Calculated properties

Q: What does HSE06 give for an Ir_{Ti} center in rhombohedral ordered PbZr0.5Ti0.5O3 (#160) (each chemical potential set to the energy per atom of the pure element) (remark: an unsure finite-size correction; a hybrid suits this metal reservoir poorly; not checked against measurements)?
A: The formation energy (charge +5, Fermi level at VBM) is 5.71 eV.

Q: What does rev-vdW-DF2 give for the reaction Ir(Cp)* → Ir* + (Cp)* on Ir(100) (remark: DFT didn't follow the whole path)?
A: The Ir-C separation at the saddle point for the dissociating bond is 3.26 angstrom, the magnitude of the imaginary vibrational wavenumber at the saddle point, slab kept rigid is 57 cm⁻¹, the Q_ads^TS (Bader, net) is -0.27 e and the change in forward activation energy on including zero-point energy is -0.06 eV.

Task: estimate the optB88-vdW on rev-vdW-DF2 geometries result for an ordered monolayer of the alkyne C20H38 (R-C≡CH → RCC* + ½ H2, R = octadecyl) on bare Rh(111) (4.02 molecules per nm², 1 per cell) (remark: this kind of calculation missed its lab check; such changes were mostly too negative; noisy by about 0.05 eV).
Answer: work function change upon coating -1.46 eV

Task: estimate the r2SCAN result for a K_{W} center in tetragonal WSi2 (#139).
Answer: K Bader charge 0.43 e, local magnetic moment on K 0 μ_B, defect relaxation volume 15.5 Å^3, closest K-Si contact 2.72 angstrom and closest K-W contact 3.22 angstrom

Q: What does HSE06 + transition-state theory with a kT/h prefactor give for a regular Si-O bond adjacent to the Si4O5N2/Si(001) interface (1.4 Å into the amorphous Si4O5N2 from interface 1, total charge 0, reaction: among the atoms of Si-O + H2, a step that breaks H-H and forms Si-H and O-H) (remark: one path at one site in one model; a more direct path may be much lower; the products have a lower arrangement; not checked against measurements)?
A: The log10(k_rev/s⁻¹) with zero-point energy correction at 125 °C is -0.6 and the log10(k_rev/s⁻¹) with zero-point energy correction at 400 °C is 5.2.

Task: estimate the ωB97X-D3(BJ) result for gaseous TaCl4(NiPr2)⁺ (doublet, cation of: tetrachloro(diisopropylamido)tantalum) (remark: the ion is at best metastable).
Answer: ZPE 5.494 eV

Task: estimate the r2SCAN result for the Ga_{Al}–Ga_{Al} pair in sapphire (Al2O3) (charge state 0) (remark: such values missed their lab check, which had only other elements).
Answer: Al 2p core-electron binding energy shift ΔCEBE referenced to defect-free bulk (initial-state model, mean of 5 atoms at a distance of 2.9 Å from the defect centre) -0.03 eV

Q: What does LC-ωPBE-D3(BJ)/SMD//B3LYP-D4 give for the aqueous-phase Si–O bond cleavage of Si(NH2)3–OSiH3 (silicon oxynitride cluster) by HF alongside HCl (with 3 extra water molecules treated explicitly, 1 mol L⁻¹ preassembled etchant, via an associative pathway) (remark: this method missed its lab check; in ωB97M-V/SMD it lies below a neighboring minimum, so is no barrier from that side)?
A: The Gibbs energy ΔG of transition state 3 (hydrogen transfer step) with respect to infinitely separated reactants at 25 °C is -86.5 kJ/mol and the G_rel of the 5th TS (Si-O bond scission, T = 25 °C, referenced to separated reactants) is -71.4 kJ/mol.

Q: What does HSE06 give for As on Si's site next to C on O's site in alpha-quartz SiO2 (P3221) (net spin 1 μB at charge +2 and 0 μB at charge +1) (remark: it has rearranged away from the named sites; the same atoms are lower as another defect; such values missed their lab check)?
A: The full width at half maximum of the emission band at 0 K for electron capture at charge +2 is 0.68 eV.

Task: estimate the r2SCAN result for an O atom (bonded to 2 In and 2 Zn at 1.91 to 2.28 Å) in a-InZnO (In:Zn = 1:5) (quenched structure 5, no defects) (remark: such values missed their lab check; a learned potential made the glass).
Answer: ¹⁷O QCC (C_Q) -1.63 MHz and electric-field-gradient (EFG) asymmetry η 0.73

Task: estimate the r2SCAN result for an O atom (bonded to 4 In; 3.46 Å from the defect) at an O vacancy holding one H (charge +1; as H on metal; the missing O was bonded to 4 In; nearest metals In at 2.0 Å, In at 2.4 Å, In at 2.5 Å, In at 2.7 Å and Zn at 3.1 Å) in a-InZnO (In:Zn = 5:1) (remark: not checked against measurements; a learned potential made the glass; without the cell's charged background, about 0.2 eV higher per unit of positive charge; with the core hole its sign may differ).
Answer: initial-state O 1s core-level binding energy shift relative to the O average in the defect-free film 0.00 eV and initial-state chemical shift of the O 1s XPS binding energy from the same atom's defect-free value 0.03 eV

Q: What does PBEsol at r2SCAN's lattice give for the H_{i}–Cl_{Se} pair in zinc-blende ZnSe (C2v-symmetric defect, net charge 0)?
A: The ⟨d(H–Zn)⟩ (defect H, 2 neighbors, 64-site cell, 1 k-point) is 1.705 angstrom and the ⟨d(Cl–Zn)⟩ (defect Cl, 2 neighbors, 64-site cell, 1 k-point) is 2.361 angstrom.

Q: What does optB88-vdW//rev-vdW-DF2 give for the reaction Ru(chd)(CO)3* → Ru(cyclo[CH2CHCHCHCHCH])(CO)3* + H* on Al-terminated RuAl(100) precovered with 4.3 C2H5 per nm² (1.61 nm² cell, chd: 1,3-cyclohexadiene) (remark: the same calculation in rev-vdW-DF2 missed its lab check on clean surfaces' barriers; the barrier may be too high, as the path starts above the reactants' lowest state; no saddle was found on the path; it binds differently on the clean surface)?
A: The E_max(covered) − E_max(clean) along the proposed path, each referenced to the gas is 1.86 eV.

Q: What does HISS give for an Os_{Ga} center in beta-Ga2O3 (#12) (gallium site having 6 oxygen neighbours, mean distance 2.00 Å, excess of spin-up over spin-down worth 2 μB at charge +1 and 1 μB at charge 0) (remark: such values missed their lab check)?
A: The vertical emission energy for radiative electron capture at charge state +1 is 0.56 eV and the vertical photoionisation energy for electron release from charge state 0 is 2.34 eV.

Q: What does HSE06 ΔSCF on r2SCAN geometries give for N on O's site next to Si on Al's site in rhombohedral LaAlO3 (R-3c) (charge 0, atom: Al with 5 O at 1.91 to 1.94 Å and 1 N at 1.95 Å, 2.0 Å from the defect) (remark: such values missed their lab check, which had only other elements)?
A: The ΔEB(Al 2p) relative to the perfect crystal is -0.24 eV.

Task: estimate the r2SCAN result for interstitial O near the interface of Al2O3 on GaN(0001) (0.0 Å into the GaN from interface 2, the N face, (000-1), of GaN against Al2O3, bonded to 3 Ga at charge +2, bonded to 3 Al at charge -2) (remark: one site in one model; not converged with the cell's size; its depth differs with its charge; the same calculation in HSE06 missed its lab check).
Answer: effective correlation energy U for defect charge q = -1 -1.21 eV

Q: What does r2SCAN give for orthorhombic HfSi2 (#63) (C49, cell axes c < a < b, [100] tensile loading with transverse stresses relaxed to zero) (remark: past the first instability in r2SCAN)?
A: The length of the most stretched Si–Si bond at 12.5% tensile strain is 2.711 angstrom, the length of the most stretched Si–Si bond at 15% tensile strain is 2.740 angstrom, the length of the most stretched Si–Si bond at 17.5% tensile strain is 2.769 angstrom, the length of the most stretched Si–Si bond at 20% tensile strain is 2.799 angstrom, the length of the most stretched Si–Si bond at 22.5% tensile strain is 2.834 angstrom and the length of the most stretched Si–Si bond at 23.8% tensile strain is 2.852 angstrom.

Task: estimate the HSE06 on r2SCAN+rVV10 geometries result for (Mg, W)-codoped w-GaN with Mg on 12.5% and W on 4.17% of cation sites (stress-free, one Ga40Mg6W2N48 SQS, most favourable unconstrained ferroelectric reversal path identified in a cell of 48 f.u.).
Answer: calculated Eg (at the transition state) 2.41 eV

Task: estimate the ωB97M-V/C-PCM//B3LYP-D4 result for the Si-Si oxidation step for Si in NH3/H2O2/H2O solution (cluster model: SiH(SiH3)(OH)-SiH3) (extra explicit H2O: 3, etchant: 1 M and preassociated, oxidation: multistep) (remark: this method missed its lab check; the change with temperature is unreliable).
Answer: log10 of the Eyring rate constant per bond (s⁻¹) at 80 °C and 1 M preassociated etchant 3.7

Q: What does HISS give for interstitial Cu near the interface of amorphous Al2O3 on amorphous InGaZn4O7 (1.8 Å into the amorphous Al2O3 from interface 1, bonded to 4 O at charge +3, bonded to 4 O at charge +1) (remark: one site in one model; shallow levels aren't counted)?
A: The stable charge state at the VBM of amorphous InGaZn4O7 is 3 e and the most stable charge state when EF lies at the CBM of a-InGaZn4O7 is 1 e.

Task: estimate the transition-state theory with Eckart tunneling on ωB97M-V//ωB97X-D3(BJ) result for the gas-phase oxidative addition of H2O to Co(CH2CHCH2)(CO)2 to form CoH(CH2CHCH2)(OH)(CO)2 (remark: this method missed its lab check on rates; may be far slower at low pressure).
Answer: log10(k∞/k_coll) at 200 °C -20.6

Q: What does harmonic transition-state theory on RPBE//rev-vdW-DF2 give for the reaction SiH3Cl* → SiH3* + Cl* on Ru/Si-terminated CsCl-type RuSi(110) with 6.2 CO per nm² preadsorbed (slab area 0.97 × 10⁻¹⁴ cm² per cell) (remark: it may split as it lands; the reactant is unbound in this method, so this means little)?
A: The log10(k1/s⁻¹), forward step, T = 200 °C is 2.7, the log10(k1/s⁻¹), forward step, T = 300 °C is 4.4 and the log10(k1/s⁻¹), forward step, T = 400 °C is 5.6.

Q: What does RPBE//rev-vdW-DF2 give for the reaction AlH(CH3)2* → AlH(CH3)* + CH3* on Al-terminated θ-CuAl2(001) precovered with 2.2 Me-amd per nm² (1.83 nm² cell, Me-amd: N,N'-dimethylacetamidinate) (remark: this method puts whole depositions too far uphill; the layer has a lower arrangement that the search missed)?
A: The reaction energy for separately adsorbed reactants and products is 0.06 eV.

Task: estimate the optB88-vdW//rev-vdW-DF2 result for the reaction H2* → 2 H* on Ni/Si-terminated NiSi(010) (axes b < a < c) (remark: the same calculation in rev-vdW-DF2 missed its lab check).
Answer: activation energy (Ea) relative to the adsorbed reactant state 0.40 eV and TS energy vs. gas-phase reactant 0.34 eV